compound  symmetry  system  theory  remark  result
CaOCl  #12  -  r²SCAN+D3(BJ)  doubtful  directionally averaged hole effective mass (harmonic mean) 2.435 m_e
In2Ga2TeSe2S  Pm  -  r²SCAN  -  directionally averaged hole effective mass (harmonic mean) 0.299 m_e
BaSrNi$_2$O$_6$  #187  -  r²SCAN+rVV10  doubtful  directionally averaged hole effective mass (harmonic mean) 2.284 m_e
YAgOSe  R-3m  -  r²SCAN  -  directionally averaged hole effective mass (harmonic mean) 0.958 m_e
MgSn$_4$ZnO$_6$  #8  atomically thin sheet, 2-layer  HSE06+D3  doubtful  directionally averaged hole effective mass (harmonic mean) 1.468 m_e
CdAt$_2$  #166  atomically thin sheet, 2-layer  PBEsol+D3  -  directionally averaged hole effective mass (harmonic mean) 0.532 m_e
LaZrSbO$_6$  #149  -  GGA-PBEsol  doubtful  directionally averaged hole effective mass (harmonic mean) 2.129 m_e
SnPtO$_4$  #12  atomically thin sheet, 2-layer  r²SCAN+D3(BJ)  -  directionally averaged hole effective mass (harmonic mean) 2.268 m_e
Ba$_3$SrTaNbO$_9$  #156  -  r²SCAN  -  directionally averaged hole effective mass (harmonic mean) 1.869 m_e
Al$_5$As$_3$PSb  #8  -  PBEsol+D3  -  directionally averaged hole effective mass (harmonic mean) 0.338 m_e
WMoSSe3  P2/m  -  MS1  -  directionally averaged hole effective mass (harmonic mean) 1.011 m_e
CoAsO$_4$  #12  atomically thin sheet, 1L  r²SCAN+D3(BJ)  doubtful  directionally averaged hole effective mass (harmonic mean) 4.734 m_e
ZnGa$_2$S$_2$Se$_2$  #1  -  LDA+U  -  directionally averaged hole effective mass (harmonic mean) 0.345 m_e
Ca$_4$MgS$_5$  #71  -  r²SCAN  -  directionally averaged hole effective mass (harmonic mean) 0.537 m_e; Hill-averaged shear modulus G$_H$ 43.77 GPa; VRH-averaged elastic modulus E 107.0 GPa; Poisson's ratio (Voigt–Reuss–Hill average) 0.222; longitudinal sound velocity v$_l$ (polycrystalline) 6.871 km s⁻¹; polycrystalline transverse sound velocity 4.109 km s⁻¹
BeZn$_3$Se$_2$S$_2$  #35  -  r²SCAN  -  directionally averaged hole effective mass (harmonic mean) 0.447 m_e; Hill-averaged shear modulus G$_H$ 38.00 GPa; VRH-averaged elastic modulus E 97.54 GPa; ΔH$_{mix}$ relative to BeZn$_3$Se$_4$ (P$\bar{4}$3m) and BeZn$_3$S$_4$ (P$\bar{4}$3m) 10.95 meV atom⁻¹; Poisson's ratio (Voigt–Reuss–Hill average) 0.284; longitudinal sound velocity v$_l$ (polycrystalline) 5.283 km s⁻¹
Ga5P2As2Sb  C2  -  GGA-PBEsol  -  directionally averaged hole effective mass (harmonic mean) 0.125 m_e; Hill-averaged shear modulus G$_H$ 43.88 GPa; VRH-averaged elastic modulus E 109.0 GPa; Poisson's ratio (Voigt–Reuss–Hill average) 0.243; H$_V$ (empirical estimate) 6.625 GPa
In4Ga2Te3Se3  Cm  -  r²SCAN+rVV10  -  directionally averaged hole effective mass (harmonic mean) 0.218 m_e
SrAlGaS$_4$  #23  -  HSE  -  directionally averaged hole effective mass (harmonic mean) 0.849 m_e; Hill-averaged shear modulus G$_H$ 22.91 GPa; VRH-averaged elastic modulus E 56.93 GPa; ΔH$_{mix}$ relative to SrAl$_2$S$_4$ (I422) and SrGa$_2$S$_4$ (I422) 0.825 meV atom⁻¹; Poisson's ratio (Voigt–Reuss–Hill average) 0.242; longitudinal sound velocity v$_l$ (polycrystalline) 4.647 km s⁻¹
CsRhSeS  #160  -  HSE  doubtful  directionally averaged hole effective mass (harmonic mean) 1.035 m_e
Ba2CaPbTi4O12  Fmm2  -  r²SCAN+rVV10  -  directionally averaged hole effective mass (harmonic mean) 2.439 m_e
ordered In$_{0.6}$Ga$_{0.4}$P  #44  -  TASK  -  directionally averaged hole effective mass (harmonic mean) 0.252 m_e
CaIn$_2$O$_4$  #63  -  GGA-PBEsol  doubtful  directionally averaged hole effective mass (harmonic mean) 1.317 m_e
KFeAgF$_6$  #5  -  GGA-PBEsol  doubtful  directionally averaged hole effective mass (harmonic mean) 6.428 m_e
CdZn$_3$Se$_2$Te$_2$  #8  -  r²SCAN  -  directionally averaged hole effective mass (harmonic mean) 0.282 m_e
LaYCu$_2$Hf$_4$N$_8$  #38  -  HISS  -  directionally averaged hole effective mass (harmonic mean) 0.562 m_e
Bi$_3$Sb$_3$S$_2$Te$_7$  #1  atomically thin sheet, 2-layer  optB86b-vdW  -  directionally averaged hole effective mass (harmonic mean) 0.825 m_e
Mg$_2$MnI$_6$  #162  -  r²SCAN  doubtful  directionally averaged hole effective mass (harmonic mean) 1.127 m_e
AgInS$_2$O$_8$  #12  -  GGA-PBEsol  doubtful  directionally averaged hole effective mass (harmonic mean) 3.795 m_e
MgZnNa$_4$Si$_2$Se$_8$  #38  -  GGA-PBEsol  doubtful  directionally averaged hole effective mass (harmonic mean) 1.007 m_e
Cd2GaNO2  Cmc21  -  r²SCAN  -  directionally averaged hole effective mass (harmonic mean) 0.791 m_e
Ba$_2$Pb$_2$HfZr$_3$O$_{12}$  #115  -  GGA-PBEsol  doubtful  directionally averaged hole effective mass (harmonic mean) 1.560 m_e
MgCdZnTe$_3$  #8  -  GGA-PBEsol  -  directionally averaged hole effective mass (harmonic mean) 0.262 m_e; Hill-averaged shear modulus G$_H$ 15.44 GPa; VRH-averaged elastic modulus E 41.25 GPa; Poisson's ratio (Voigt–Reuss–Hill average) 0.336; longitudinal sound velocity v$_l$ (polycrystalline) 3.499 km s⁻¹